First-principles data

| crystal | space group | theory | result |
|---|---|---|---|
| Hf2ZrC2(001) | C2/m | r²SCAN | specific surface energy 2.53 J/m2 |
| Sc2WO6 | P42/mnm | strained cells' stresses (r2SCAN) | AMSET input longitudinal modulus 327 GPa |